Simulation summary

Task: estimate the PBEsol result for Zn₂Ge₂P₃Sb (No. 5).
Answer: average volume per atom 21.5 Å³/atom

Q: What does PBEsol give for CsRbCaF₄ (cesium rubidium calcium fluoride) (No. 107)?
A: The E_f is -3.24 eV atom⁻¹.

Task: estimate the PBEsol result for Mg₂La₄SrBaO₁₀ (No. 97).
Answer: E_f -3.08 eV atom⁻¹

Task: estimate the vdW-DF result for SrRuZn intermetallic (No. 187).
Answer: average volume per atom 24.2 Å³/atom

Q: What does LDA give for Ni₉In₂Sb (nickel indium antimonide) (No. 164)?
A: The average DOS within approximately ±0.4 eV of the Fermi level is 1.097 states/eV per atom and the max. atomic spin moment ms is 0.000 Bohr magnetons.

Q: What does r²SCAN give for SnSrSO₆ (No. 149)?
A: The low-frequency dielectric constant is 10.4.

Q: What does r²SCAN give for CsZnBiBr₆ (cesium zinc bismuth bromide) (No. 149) (in the CsCdBiBr₆ lattice) (remark: without LO-TO splitting)?
A: The maximum zone-center phonon frequency (no LO-TO splitting) is 163 cm⁻¹.

Task: estimate the PET-MAD-S 1.6 (machine-learned potential) result for SnHg₂GeAs₂P₂ (No. 5).
Answer: E_f -0.01 eV atom⁻¹

Q: What does TASK give for Be₂Si₂P₃Sb (No. 5)?
A: The reciprocal of the direction-averaged inverse hole effective mass is 0.292 m₀.

Q: What does SevenNet-l3i5+D3(BJ) (machine-learned potential) give for Sr₂NaAsO (No. 123)?
A: The shear modulus (VRH average) is 32.55 GPa, the isotropic Young's modulus in the Voigt–Reuss–Hill (VRH) scheme is 80.01 GPa, the elastic stiffness constant C11 is 96.61 GPa, the elastic stiffness constant C12 is 28.54 GPa, the elastic stiffness constant C13 is 23.06 GPa and the elastic stiffness constant C33 is 100.8 GPa.

Q: What does r²SCAN give for Rb₃InH₆ (rubidium indium hydride) (No. 225) (remark: without LO-TO splitting)?
A: The maximum zone-center phonon frequency (no LO-TO splitting) is 1482 cm⁻¹.

Task: estimate the LDA result for Ti₃Au₂Ga intermetallic (No. 123).
Answer: calculated electronic band gap 0.00 eV

Task: estimate the PBEsol result for VRu3O8 (Immm).
Answer: Debye characteristic temperature from elastic data 594.4 K

Task: estimate the HSE06 result for Cd₅SSeTe₃ (No. 160) (ε_[0001] = -0.8%, uniaxial) (remark: without LO-TO splitting).
Answer: maximum zone-center phonon frequency (no LO-TO splitting) 273 cm⁻¹

Q: What does PBEsol give for TiRu₃ intermetallic (No. 221)?
A: The average DOS within approximately ±0.2 eV of the Fermi level is 1.157 states/eV per atom, the ⟨vF⟩ is 4.328 10⁵ m/s, the shear modulus (VRH average) is 117.8 GPa, the isotropic Young's modulus in the Voigt–Reuss–Hill (VRH) scheme is 309.4 GPa, the elastic stiffness constant C11 is 382.3 GPa and the elastic stiffness constant C12 is 222.7 GPa.

Task: estimate the r²SCAN result for Al₆InSb₃As₄ (No. 12).
Answer: average DOS within approximately ±0.4 eV of the Fermi level 0.334 states/eV per atom

Q: What does PBEsol give for CsInBr₂ (cesium indium bromide) (No. 166)?
A: The shear modulus (VRH average) is 5.89 GPa, the isotropic Young's modulus in the Voigt–Reuss–Hill (VRH) scheme is 15.80 GPa, the elastic stiffness constant C11 is 24.26 GPa, the elastic stiffness constant C12 is 11.00 GPa and the elastic stiffness constant C13 is 14.79 GPa.

Task: estimate the HSE06+D3(BJ) result for Al₄TeSe₃At₄ (No. 1) (remark: doubtful).
Answer: effective mass of electrons 0.35 m₀

Q: What does PBEsol give for LiAg₃HfSe₄ (lithium silver hafnium selenide) (No. 215)?
A: The average volume per atom is 25.2 Å³/atom.

Task: estimate the PET-OMAD-S (machine-learned potential) result for ordered Ga₀.₈Al₀.₂P (No. 82).
Answer: average volume per atom 20.2 Å³/atom

Q: What does HSE12 give for strontium thioaluminate (SrAl₂S₄) (No. 66)?
A: The calculated electronic band gap is 5.33 eV.

Q: What does r²SCAN give for BaFe₂C₂ (barium iron carbide) (No. 139) ((001) biaxial strain, ε = -3%)?
A: The average DOS within approximately ±0.2 eV of the Fermi level is 0.852 states/eV per atom, the energy relative to the unstrained structure is 27.05 meV atom⁻¹ and the mean in-plane stress σ∥ (positive = tensile) is -10.29 GPa.

Q: What does r²SCAN give for rock-salt SrO (Fm-3m)?
A: The lattice constant a is 5.169 Å, the crystal density is 4.982 g/cm3, the mean nearest-neighbour (NN) spacing is 2.585 Å and the Sr–neighbour distance averaged over the 6 closest atoms is 2.585 Å.
As measured, it has a = 5.162 Å (NaCl type, 298 K) and a density of 5.1 g/cm³ (cubic, 298 K).

Q: What does PET-OMAD-S (machine-learned potential) give for ordered MgSe₀.₅Te₀.₅ (No. 156) (at 1.5 GPa)?
A: The average volume per atom is 28.5 Å³/atom.

Task: estimate the MS-B86bl result for MgScGa₂ intermetallic (No. 123).
Answer: E_f -0.48 eV atom⁻¹

Q: What does HSE06 give for γ-trigermanium tetranitride?
A: The calculated direct gap Eg,dir is 3.491 eV.

Q: What does PET-MAD-S 1.6+D3(BJ) (machine-learned potential) give for LaLuV₂O₈ (lanthanum lutetium vanadium oxide) (No. 119)?
A: The vt (polycrystal) is 2.680 km/s and the Debye characteristic temperature from elastic data is 374.0 K.

Task: estimate the MACE-MPA-0 (machine-learned potential) result for CuAlTe2 (R3m).
Answer: lowest zone-centre optic mode frequency (negative when imaginary) 40.32 cm⁻¹

Q: What does PBEsol give for Co5Ge (P2/m) (remark: doubtful: it relaxed to a cell whose proportions differ from the given one's by over 8%)?
A: The average volume per atom is 10.7 Å³/atom.

Task: estimate the PET-OMat-S+D3(BJ) (machine-learned potential) result for ceria (CeO2) (Fm-3m) (+1% biaxial strain in the (001) plane).
Answer: average κL at room temperature 11.89 W/m-K, lattice contribution to the thermal conductivity normal to the c axis at room temperature 11.42 W/m-K, c-axis κ_lat at room temperature 12.84 W/m-K and mean phonon thermal conductivity κph at room temperature, excluding phonon-isotope scattering 11.91 W/m-K
Experimentally, unstrained CeO2 (Fm-3m) has a thermal conductivity of 12.1 W/(m K) (typical insulator ceramic), a thermal conductivity of 12 W/(m K) (ceramic, 300 K) and a thermal conductivity of 11.5 W/(m K) (ceramic, 311 K, bulk density 6.20 g/cm3, not fully dense).

Task: estimate the PBEsol result for RhPdCuAl (F-43m) (+2% biaxial strain in the (111) plane).
Answer: average volume per atom 13.4 Å³/atom

Q: What does r²SCAN give for VAu₄ intermetallic (No. 139) ((001) biaxial strain, ε = +1.5%)?
A: The average volume per atom is 16.8 Å³/atom.